Simulation summary

crystal  symmetry  theory  N(E) within ~0.4 eV of EF [states/eV per atom]
YZrAs  P4/nmm  WC  0.812